Computed values

## amorphous indium zinc oxide with an atomic In:Zn ratio of 1:3, Zn atom (bonded to 4 O; 3.63 Å from the defect) at an O vacancy (charge +2; the missing O was bonded to 4 Zn; nearest metals Zn at 1.8 Å, Zn at 1.9 Å, Zn at 2.0 Å, Zn at 2.1 Å and Zn at 3.0 Å)
LAK on r2SCAN geometries results
remark: such values missed their lab check; a learned potential made the glass; the sign means little, as η is near 1
C_Q (e²qQ/h) of ⁶⁷Zn: 17.6 MHz

## amorphous indium zinc oxide with an atomic In:Zn ratio of 1:2, Zn atom (bonded to 4 O at 1.96 to 1.99 Å), quenched, defect-free, sample ID 6
r²SCAN results
remark: such values missed their lab check; a learned potential made the glass
C_Q (e²qQ/h) of ⁶⁷Zn: -10.2 MHz
quadrupolar asymmetry: 0.76

## amorphous gallium zinc oxide with an atomic Ga:Zn ratio of 1:5, Zn atom (bonded to 4 O; 3.24 Å from the defect) at interstitial H (charge +1; as a hydroxyl; nearest metals Zn at 2.4 Å, Zn at 2.6 Å, Zn at 3.1 Å, Ga at 3.1 Å and Zn at 3.1 Å)
r²SCAN results
remark: such values missed their lab check; a learned potential made the glass
C_Q (e²qQ/h) of ⁶⁷Zn: 9.0 MHz
quadrupolar asymmetry: 0.06

## amorphous indium zinc oxide with an atomic In:Zn ratio of 1:5, Zn atom (bonded to 4 O at 1.93 to 2.28 Å), quenched, defect-free, sample ID 4
r²SCAN results
remark: such values missed their lab check; a learned potential made the glass
C_Q (e²qQ/h) of ⁶⁷Zn: 25.0 MHz
quadrupolar asymmetry: 0.28